Calculated properties

- TaW2Nb (C2/m): r²SCAN D_calc 15.88 g/cc, mean distance to the closest neighbouring atom 2.788 Å, lattice parameter a 5.588 Å, lattice parameter b 9.094 Å, lattice parameter c 2.802 Å, angle between the a and c axes of the conventional cell 109.6 deg